crystal & space group & case & method & remark & result \\
\hline
monoclinic Ag$_2$CdCl$_4$ & C2/m & on the lattice of K2CdCl4 & DFT (r2SCAN) & doubtful & hole mass (harmonic mean over directions) 1.095 m_e \\
rhombohedral NbO$_{11}$PbTaV$_2$ & R3m & - & DFT (PBEsol) & - & hole mass (harmonic mean over directions) 1.836 m_e \\
orthorhombic Se$_2$SnSr & Pmc2$_1$ & - & TASK & - & hole mass (harmonic mean over directions) 0.168 m_e \\
trigonal HgMg$_3$S$_3$Te & P3m1 & - & TASK & - & hole mass (harmonic mean over directions) 0.549 m_e \\
La2PbI2 & R-3m & +0.5% biaxial strain in the (001) plane & r2SCAN+rVV10 & - & hole mass (harmonic mean over directions) 0.626 m_e; energy relative to the unstrained cell 0.336 meV/atom; mean in-plane stress, positive in tension 0.319 GPa \\
trigonal BiF$_6$KMg & P312 & at 3 GPa & DFT (PBEsol) & - & hole mass (harmonic mean over directions) 4.350 m_e \\
rhombohedral N$_2$PbZr & R$\bar{3}$m & - & r2SCAN+rVV10 & - & hole mass (harmonic mean over directions) 0.332 m_e \\
monoclinic KOTl & C2/m & +1.6% uniaxial strain along [100], other dimensions held & DFT (r2SCAN) & - & hole mass (harmonic mean over directions) 1.582 m_e; energy relative to the unstrained cell 0.378 meV/atom; uniaxial stress, positive in tension 0.533 GPa \\
tetragonal HfO$_7$Sr$_3$Ti & I4mm & - & DFT (r2SCAN) & - & hole mass (harmonic mean over directions) 1.430 m_e \\
monoclinic Cd$_2$Cl$_2$O$_2$Zn & C2/m & - & DFT (r2SCAN) & doubtful & hole mass (harmonic mean over directions) 2.125 m_e \\
MgCd2Zn3S6 & P3m1 & +2% biaxial strain in the (11-20) plane & GLLB-SC & - & hole mass (harmonic mean over directions) 0.661 m_e \\
rhombohedral CClN & R3m & - & r2SCAN+D4 & - & hole mass (harmonic mean over directions) 1.781 m_e \\
rhombohedral HfIn$_2$MgO$_6$ & R$\bar{3}$ & - & DFT (PBEsol) & - & hole mass (harmonic mean over directions) 1.633 m_e \\
trigonal Mg$_2$PbS$_3$ & P3m1 & - & DFT (r2SCAN) & - & hole mass (harmonic mean over directions) 1.189 m_e \\
trigonal CdHgMgS$_3$ & P3m1 & - & DFT (r2SCAN) & - & hole mass (harmonic mean over directions) 0.425 m_e \\
CH3N3O2Se & P-1 & -0.8% biaxial strain in the (010) plane & rVV10 & doubtful & hole mass (harmonic mean over directions) 3.728 m_e \\